## NbB₂ contact on Ge(001)
r2SCAN with HSE06 band edges results
remark: this method failed its lab check
n-type Schottky barrier: 0.56 eV
p-type Schottky barrier: 0.09 eV

## Zr₃Ge(100) contact to FeP₂(101)
r2SCAN+rVV10 with HSE06 band edges results
remark: this method failed a lab check: a barrier's change between two metals on one substrate
n-type Schottky barrier: 0.58 eV
p-type Schottky barrier: 1.04 eV

## ScRu contact on AlGaN₂(101̄0)
r2SCAN with HSE06 band edges results
remark: this method failed its lab check
n-type Schottky barrier: 1.54 eV
p-type Schottky barrier: 2.64 eV

## interstitial F at the NiSi₀.₅Ge₀.₅(101̄)/Si₀.₅Ge₀.₅(111) interface, at a coverage of 1.88 × 10¹⁴ atoms cm⁻²
HSE06 hybrid DFT results
remark: another sort of site lies lower; a lone dopant may differ; an idealized interface; the same calculation in r2SCAN failed its lab check
n-type Schottky barrier height: 0.78 eV
p-type SBH: 0.14 eV

## GaAs–amorphous B₀.₈Sc₀.₂O₁.₅ interface
r2SCAN with hybrid band edges results
remark: a learned potential made the glass; this method failed its lab check
barrier height for electrons going from GaAs to B₀.₈Sc₀.₂O₁.₅: 3.597 eV
barrier height for holes going from GaAs to B₀.₈Sc₀.₂O₁.₅: 3.955 eV

## Pt₂B(0001) contact to Si(111)
r2SCAN+rVV10 with HSE06 band edges results
remark: this method failed a lab check: a barrier's change between two metals on one substrate
n-type Schottky barrier: 0.93 eV
p-type Schottky barrier: 0.19 eV

## Ti2In5 on 4H-SiC(000-1)
r2SCAN with HSE06 band edges results
remark: this method failed its lab check
n-type Schottky barrier: 1.69 eV
p-type Schottky barrier: 1.45 eV

## Ga(010) coating on bixbyite-type In₂O₃(110)
r2SCAN+rVV10 with HSE06 band edges results
n-type Schottky barrier: -0.36 eV

## CoAl(110) coating on zinc blende-type SiC(110)
r2SCAN+rVV10 with HSE06 band edges results
n-type Schottky barrier: 0.58 eV

## Y₃Si₅ contact on ZnSe(001)
r2SCAN with HSE06 band edges results
remark: this method failed a lab check: a barrier's change between two contacts on one III–V crystal; this method failed a lab check: a barrier's change between two nitrides or other such compounds on Si or Ge
n-type Schottky barrier: 0.69 eV
p-type Schottky barrier: 1.60 eV

## 4H-SiC–amorphous Hf₀.₉Al₀.₁O₁.₁₉N₀.₅₁ interface
r2SCAN with hybrid band edges results
remark: a learned potential made the glass; this method failed a lab check: barrier for electrons
barrier height for electrons going from 4H-SiC to Hf₀.₉Al₀.₁O₁.₁₉N₀.₅₁: 0.251 eV

## MoIr on AlGaSb2(110)
r2SCAN with HSE06 band edges results
remark: this method failed its lab check
n-type Schottky barrier: 0.36 eV
p-type Schottky barrier: 0.49 eV